With MACE-MPA-0 (machine-learned potential), we obtain for Co3 Cs2 K1 Se6 in C2/m, No. 12 (-1.2% biaxial strain in the (100) plane) an energy relative to the unstrained structure of 1.413 meV/atom and a mean in-plane stress (negative in compression) of -0.838 GPa.